Simulation summary

Calculations on SnSr4As4 (P-43n, No. 218) with r²SCAN+rVV10 yield a magnetic moment per atom of 0.00 μ_B/atom. With DFT (r2SCAN), we obtain for Y2MnFeO6 (P21/c) (remark: the magnetic order is undecided) a magnetic moment per atom of 0.10 μ_B/atom. With r²SCANh, we obtain for ZnMoO4 (P2/c) a magnetic moment per atom of 0.00 μ_B/atom. With r²SCAN+U, we obtain for Ni7Mg24LiO32 (P4/mmm, No. 123) a magnetic moment per atom of 0.02 μ_B/atom. Calculations on IrNb15S32 (P1) with DFT (r2SCAN) (remark: the magnetic order is undecided) yield a magnetic moment per atom of 0.00 μ_B/atom. Calculations on tritin tetroxide (P21/c, No. 14) with r²SCAN+rVV10 yield a magnetic moment per atom of 0.00 μ_B/atom. Calculations on SrCaCuGe3 (Fmmm) with r²SCAN+rVV10 yield a magnetic moment per atom of 0.00 μ_B/atom. Calculations on ordered Zr0.125Ti0.875Sn2O4 (I222, No. 23) with r²SCANh yield a magnetic moment per atom of 0.00 μ_B/atom. With r²SCAN0, we obtain for Mg8Sc15GaO32 (R-3m) a magnetic moment per atom of 0.00 μ_B/atom. Calculations on Mg2Mo3O8 (P63mc) with hybrid DFT (HSE06) yield a magnetic moment per atom of 0.00 μ_B/atom. Calculations on BiSm2O2 (I4/mmm, No. 139) with DFT (r2SCAN) (remark: 4f moments left out) yield a magnetic moment per atom of 0.00 μ_B/atom. With DFT (r2SCAN), we obtain for HfSr2S4 (Pbam, No. 55) a magnetic moment per atom of 0.00 μ_B/atom.